DFT results

BiAuF6 (Fm-3m) / r2SCAN meta-GGA / density of states within about 0.2 eV of the Fermi level 0.440 states/eV per atom
ytterbium oxyselenide (Yb2O2Se) (P-3m1), P = 3 GPa / r²SCAN-L (remark: 4f levels left out) / calculated smallest direct gap 2.564 eV
manganese tetraboride (MnB4) (Pnnm), +1.5% [001] uniaxial strain / GGA-PBEsol / density of states within about 0.2 eV of the Fermi level 0.173 states/eV per atom / spin polarisation near the Fermi level -25.70 % / largest spin moment on one atom 0.570 μB / energy relative to the unstrained cell 2.212 meV/atom / uniaxial stress, positive in tension 6.882 GPa
MgSc4Al5 (P4/mmm), (001) biaxial strain, ε = -1.5% / r2SCAN meta-GGA / calculated band gap 0.0 eV
ordered Cd0.6Zn0.4S0.8Se0.2 (Imm2) / PET-MAD-S 1.6 (machine-learned potential) (remark: without LO-TO splitting) / top optical phonon 283 cm-1
ordered CuSn0.5Ge0.5O3 (Pmm2), (001) biaxial strain, ε = -0.5% / r²SCAN+D3(BJ) / volume 12 Å³/atom
ordered SrAu5Al0.5Ga0.5 (P-4m2) / r2SCAN meta-GGA / density of states within about 0.4 eV of the Fermi level 0.313 states/eV per atom
C22H12S4 (P-1), at 1 GPa / rVV10 (remark: doubtful: the cell isn't fully relaxed) / mean electron mass 3.13 m_e
Cu2Si3 (P-3m1) / SCAN / density of states within about 0.2 eV of the Fermi level 0.337 states/eV per atom
NaAlSnPbO6 (R3) / DFT-LDA / volume 11 Å³/atom
ordered Ca2AlGeAs0.5P0.5 (Pm) / MACE-MPA-0 (machine-learned potential) / energy of formation -0.8 eV/atom
Ca3Ga2O6 (I4/mmm), -2% [100] uniaxial strain / GGA-PBEsol / onset of strong absorption (10 per μm) 4.413 eV / reflectance at 589 nm 13.30 % / refractive index at 589 nm 2.148 / extinction coefficient at 589 nm 0.000 / refractive index at 193 nm 2.627 / extinction coefficient at 193 nm 0.827
V4Ir4Zn3Cu (I4mm) / r2SCAN meta-GGA / volume 13 Å³/atom
MoMnIr2 (P4/mmm) / GGA-PBEsol / longitudinal speed of sound in a polycrystal 5.962 km/s / transverse speed of sound in a polycrystal 3.487 km/s / elastic Debye temperature 482.4 K
ordered WPtSe2.5Te1.5 (P3m1) / r²SCAN+rVV10 / volume 24 Å³/atom
Fe6GaCd (P4/mmm) / PBEsol+DMFT / largest lasting moment of a d shell in the paramagnet 2.197 μB / largest instantaneous moment of a d shell 2.528 μB